Sr2LaO3 (strontium lanthanum oxide) (P-6m2, hexagonal) was studied in r²SCAN, where its atomic volume equals 17.4 Å^3/atom. Cu3NiO4 (P-1) was studied in r2SCAN+U, where its atomic volume equals 9.8 Å^3/atom. Within r²SCAN, Al3 Ge1 Mg1 N5 (P2_1, monoclinic) is found to have an atomic volume of 10.9 Å^3/atom. Within r2SCAN+U, CdMnO3 (cadmium manganese oxide) (Pnma, orthorhombic) is found to have an atomic volume of 10.3 Å^3/atom. Within r²SCAN, Ag3Sn6As (silver tin arsenide) (P3, trigonal) is found to have an atomic volume of 27.7 Å^3/atom. Al2Ge (Immm) was studied in r²SCAN, where its atomic volume equals 16.7 Å^3/atom. PdCuC (palladium copper carbide) (P6_3/mmc, hexagonal) was studied in r²SCAN, where its atomic volume equals 12.5 Å^3/atom. W2RuSi3 (tungsten ruthenium silicide) (Pma2, orthorhombic) was studied in r²SCAN, where its atomic volume equals 13.5 Å^3/atom.